Computed values

Calculations on Ca4InSb (101) (space group P4/mmm, #123) (t_film = 17.2 Å) with DFT-PBEsol yield a surface energy of 0.48 J m⁻².
With r2SCAN+SOC, we obtain for Ag3In2Sn2 (110) (space group C2/m, #12) (t_film = 9.0 Å) (remark: doubtful: it includes the strain energy of another functional's geometry) a surface energy of 0.42 J m⁻².
With DFT-HSE06, we obtain for a Zr-on-Hf substitution in HfTiSi2O8 (space group Pm, #6) (site fraction 1/4) a theoretical widest band gap in the vicinity of the Fermi level of 3.525 eV and a theoretical occupied-unoccupied gap of 3.525 eV.
With PET-OMat-S (machine-learned potential), we obtain for BaSrAg2Au2Sn2Se8 (space group P2, #3) an E_f of -0.71 eV per atom.
Calculations on Lu6IrTe2 (space group P-62m, #189) with optPBE-vdW yield a N(E) within ~0.4 eV of EF of 0.882 states/eV per atom.
Calculations on a neutral As interstitial in Y4AsSe3 (space group Pm-3m) (32-atom cell) with DFT-HSE06 yield a N(E) within ~0.4 eV of EF of 0.316 states/eV per atom.
With DFT-HSE06, we obtain for a N-on-O substitution (5-fold site) in NaLiCO3 (space group P-62m, #189) (site fraction 1/18) a theoretical widest band gap in the vicinity of the Fermi level of 3.531 eV, a theoretical occupied-unoccupied gap of 3.531 eV, a total spin moment ms of the cell of 1 μ_B and a largest single-site spin moment (m_max) of 0.441 μ_B.
With SOGGA11, we obtain for neutral interstitial H in Ca5CoO6 (space group C2/m, #12) (supercell of 36 atoms) a theoretical widest band gap in the vicinity of the Fermi level of 0.835 eV and a theoretical occupied-unoccupied gap of 0.000 eV.